Simulation summary

Crystal	Symmetry	Case	Theory	Remark	Result
Ba2PoMnO6 (1 1 0)	Fm-3m, cubic	slab thickness = 5.8 Å	PBEsol+SOC	not the ground state; doubtful: it includes the strain energy of another functional's geometry	surface energy 0.85 J/m2
HfTi3C2N2	Pmmm, orthorhombic	neutral point defect V_{Ti} (next to 2 C and 4 N), pure-element reservoirs, 32-atom supercell	PET-OMAD-S (machine-learned potential)	-	defect formation energy 5.36 eV
Hf4BN3	Pm-3m, cubic	neutral point defect V_{N}, periodic cell with 32 atoms	r²SCAN+SOC	-	density of states within about 0.4 eV of the Fermi level 0.258 states/eV per atom
delta-Pd2Al3	-	point defect Cu_{Pd}, sublattice concentration 1/18	HSE06 hybrid DFT	doubtful: it includes the strain energy of another functional's geometry	substitution energy 1.65 eV
PtCu	I4_1/amd, tetragonal	-	HISS	-	density of states within about 0.4 eV of the Fermi level 0.430 states/eV per atom
Zr5TaRu8Ga2	P2/m, monoclinic	-	r2SCAN meta-GGA	-	density 10.19 g/cm³; mean distance to the nearest neighbour 2.706 Å; lattice constant a 7.798 Å; lattice constant b 4.499 Å; lattice constant c 7.809 Å; β of the conventional cell 109.4 °
Ag2S3 (0 1 0)	Fdd2, orthorhombic	slab thickness = 12.3 Å	r²SCAN+D3(BJ)-ATM	-	surface energy 0.30 J/m2
PtZn7	Fm-3m, cubic	neutral point defect Zn_{Pt}, in the zinc-rich limit, using a cell of 32 atoms	HSE06 hybrid DFT	doubtful: it includes the strain energy of another functional's geometry	defect formation energy 0.59 eV
Ga7BAs4Sb4	P1, triclinic	point defect Si_{As} (site 1 of 4), sublattice concentration 1/8	HSE06 hybrid DFT	doubtful: the cell isn't fully relaxed	computed widest gap near the Fermi level 0.280 eV; computed gap between filled and empty levels 0.000 eV
Sc2Rh4Ag2B	I4/mmm, tetragonal	-	r2SCAN meta-GGA	-	elastic constant C33 247.4 GPa; elastic constant C44 56.74 GPa; Poisson's ratio (Hill average) 0.335; longitudinal speed of sound in a polycrystal 5.295 km/s; transverse speed of sound in a polycrystal 2.638 km/s; elastic Debye temperature 358.5 K
Sc3Zn2Ga	P-3m1, trigonal	point defect Zr_{Sc} (8-fold site), sublattice concentration 1/18	r2SCAN meta-GGA	-	substitution energy 0.27 eV
RuCo4Ni (0 1 0)	Amm2, orthorhombic	slab thickness = 5.0 Å	GGA-PBEsol	-	mean distance to the nearest neighbour 2.373 Å; distance between the film's outermost nuclei 3.607 Å; shortest distance between two atoms 2.344 Å